CdB₂SiO₆ (R3̄) by GAM → average electron effective mass 0.56 m_e
Sn₆SiO₈ (F4̄3m) by HISS → average electron effective mass 0.48 m_e
Ra₂ZnWO₆ (Fm3̄m) by hybrid DFT (HSE06) → average electron effective mass 1.30 m_e
KZn₂BSe₃Cl₂ (R32) by r2SCAN+D3(BJ)-ATM → average electron effective mass 1.36 m_e